## Mg2CuAs2O8 (P-1), (001) surface plane, slab thickness = 6.2 Å
PBEsol results
calculated band gap Eg: 0.89 eV

## BeHgS2 (Pmn21)
GW (G₀W₀@PBE) results
calculated band gap Eg: 1.94 eV

## Hf2ZrN (Pnna)
HSE06 results
calculated band gap Eg: 0.00 eV

## In2GaAlSe6 (indium gallium aluminum selenide) (C2/c), (110) surface plane, slab thickness = 8.7 Å
r²SCAN results
calculated band gap Eg: 1.72 eV